cubic Rh₄YLiH (No. 216) / PBEsol / calculated band-gap energy: 0.00 eV